## TiCoGe [P-62m]
r2SCAN results
mean Bader atomic volume of titanium: 9.9 Å^3
mean Bader atomic volume of cobalt: 14.3 Å^3
mean Bader atomic volume of germanium: 16.3 Å^3

## La2Mg3Ni2Ga [Cm]
r2SCAN results
mean Bader atomic volume of lanthanum: 25.6 Å^3
mean Bader atomic volume of magnesium: 9.8 Å^3
mean Bader atomic volume of nickel: 29.8 Å^3
mean Bader atomic volume of gallium: 25.8 Å^3

## Hf3NiPt2Zn3 [P-62m]
r2SCAN results
mean Bader atomic volume of hafnium: 13.5 Å^3
mean Bader atomic volume of nickel: 15.5 Å^3
mean Bader atomic volume of platinum: 23.9 Å^3
mean Bader atomic volume of zinc: 14.6 Å^3

## La2Pd2In [Immm]
r2SCAN results
mean Bader atomic volume of lanthanum: 23.4 Å^3
mean Bader atomic volume of palladium: 24.3 Å^3
mean Bader atomic volume of indium: 27.4 Å^3

## AgHgRhF6 [P-31c]
r2SCAN results
mean Bader atomic volume of silver: 20.1 Å^3
mean Bader atomic volume of mercury: 19.8 Å^3
mean Bader atomic volume of rhodium: 12.1 Å^3
mean Bader atomic volume of fluorine: 13.4 Å^3

## Nb2CoPt [P4/mmm]
r2SCAN results
mean Bader atomic volume of niobium: 13.8 Å^3
mean Bader atomic volume of cobalt: 13.3 Å^3
mean Bader atomic volume of platinum: 20.7 Å^3

## W4Cr9 [R-3m]
r2SCAN results
mean Bader atomic volume of tungsten: 17.0 Å^3
mean Bader atomic volume of chromium: 11.2 Å^3

## CoIn6Bi2 [P-62m]
r2SCAN+rVV10 results
mean Bader atomic volume of cobalt: 15.9 Å^3
mean Bader atomic volume of indium: 24.0 Å^3
mean Bader atomic volume of bismuth: 32.8 Å^3

## C14H12ClCuN2O4 [C2/c]
r2SCAN+rVV10 results
mean Bader atomic volume of nitrogen: 12.5 Å^3
mean Bader atomic volume of hydrogen: 5.9 Å^3
mean Bader atomic volume of copper: 15.4 Å^3
mean Bader atomic volume of carbon: 8.9 Å^3
mean Bader atomic volume of oxygen: 16.0 Å^3
mean Bader atomic volume of chlorine: 31.6 Å^3

## Ir5Pt [Cmmm]
r2SCAN results
mean Bader atomic volume of iridium: 14.3 Å^3
mean Bader atomic volume of platinum: 14.8 Å^3

## TbCu(SO4)(OH)3 [Pnma]
r2SCAN+U results
mean Bader atomic volume of terbium: 13.5 Å^3
mean Bader atomic volume of copper: 9.5 Å^3
mean Bader atomic volume of hydrogen: 2.5 Å^3
mean Bader atomic volume of sulfur: 3.5 Å^3
mean Bader atomic volume of oxygen: 14.5 Å^3

## V4O9 [Cmmm]
r2SCAN+U results
mean Bader atomic volume of vanadium: 7.4 Å^3
mean Bader atomic volume of oxygen: 14.8 Å^3

## AlSnTaO6 [P-31c]
r2SCAN results
mean Bader atomic volume of aluminum: 3.2 Å^3
mean Bader atomic volume of tin: 10.0 Å^3
mean Bader atomic volume of tantalum: 8.8 Å^3
mean Bader atomic volume of oxygen: 12.4 Å^3

## Ba2Bi4Sb [I4/mmm]
r2SCAN+rVV10 results
mean Bader atomic volume of barium: 28.6 Å^3
mean Bader atomic volume of bismuth: 40.6 Å^3
mean Bader atomic volume of antimony: 34.9 Å^3

## Nb3Si2 [P4/mbm]
r2SCAN results
mean Bader atomic volume of niobium: 15.3 Å^3
mean Bader atomic volume of silicon: 16.7 Å^3

## RhPdAl [I4mm]
r2SCAN results
mean Bader atomic volume of rhodium: 18.8 Å^3
mean Bader atomic volume of palladium: 18.0 Å^3
mean Bader atomic volume of aluminum: 5.0 Å^3

## NiPtBi4 [P2/m]
r2SCAN+rVV10 results
mean Bader atomic volume of nickel: 15.0 Å^3
mean Bader atomic volume of platinum: 24.4 Å^3
mean Bader atomic volume of bismuth: 28.6 Å^3

## MgMnCu4In2 [P4/mmm]
r2SCAN results
mean Bader atomic volume of magnesium: 5.7 Å^3
mean Bader atomic volume of manganese: 12.7 Å^3
mean Bader atomic volume of copper: 16.1 Å^3
mean Bader atomic volume of indium: 19.3 Å^3

## Ca2MgZn [Cmcm]
r2SCAN results
mean Bader atomic volume of calcium: 18.0 Å^3
mean Bader atomic volume of magnesium: 24.7 Å^3
mean Bader atomic volume of zinc: 51.1 Å^3

## CoRh2Zn [Fm-3m]
r2SCAN results
mean Bader atomic volume of cobalt: 10.4 Å^3
mean Bader atomic volume of rhodium: 15.9 Å^3
mean Bader atomic volume of zinc: 10.4 Å^3

## Ti8ZnC4 [C2/m]
r2SCAN results
mean Bader atomic volume of titanium: 11.5 Å^3
mean Bader atomic volume of zinc: 25.3 Å^3
mean Bader atomic volume of carbon: 14.1 Å^3

## SrMg2InGa [I4mm]
r2SCAN results
mean Bader atomic volume of strontium: 21.7 Å^3
mean Bader atomic volume of magnesium: 9.4 Å^3
mean Bader atomic volume of indium: 46.9 Å^3
mean Bader atomic volume of gallium: 42.7 Å^3

## RhIrCuGe [F-43m]
r2SCAN results
mean Bader atomic volume of rhodium: 14.6 Å^3
mean Bader atomic volume of iridium: 17.1 Å^3
mean Bader atomic volume of copper: 9.7 Å^3
mean Bader atomic volume of germanium: 11.3 Å^3

## Mg2CoNiAs2 [Ibam]
r2SCAN results
mean Bader atomic volume of magnesium: 6.0 Å^3
mean Bader atomic volume of cobalt: 13.2 Å^3
mean Bader atomic volume of nickel: 13.7 Å^3
mean Bader atomic volume of arsenic: 26.9 Å^3